Calculated properties

Positive charge carriers (holes) in SnCdAg₂Te₄ (#121) was studied in r2SCAN+SOC (remark: The undoped crystal's own electrons and holes change the coefficient by 10 μV/K or more up to 10¹⁹ per cm³ at 300 K, up to 10¹⁹ at 600 K and up to 10²⁰ at 900 K, and the second set's often at heavier doping and lower temperature too. Those values, of which some even have their sign reversed, hang on the gap, and on giving electrons and holes the same relaxation time. r2SCAN usually makes a gap too narrow. HSE06 gives these bands a gap of 0.38 eV), where its thermopower at room temperature for a doping level of 1e+18 cm⁻³ equals 14 μV K⁻¹, its thermopower at room temperature for a doping level of 1e+19 cm⁻³ equals 206 μV K⁻¹, its thermopower at room temperature for a doping level of 1e+20 cm⁻³ equals 96 μV K⁻¹ and its thermopower at room temperature for a doping level of 1e+21 cm⁻³ equals 34 μV K⁻¹.
Al₂Te₂Se (#44) was studied in r2SCAN+rVV10 and r2SCAN, where its position of the strongest Raman peak equals 106 cm^-1, its area percentage of the strongest Raman peak equals 45, its absolute Raman scattering efficiency of the strongest line equals 2400 ×10⁻⁹ per cm per sr, its combined scattering efficiency of all Raman-active modes equals 5400 ×10⁻⁹ per cm per sr and its isotropic average of the electronic dielectric tensor equals 6.44.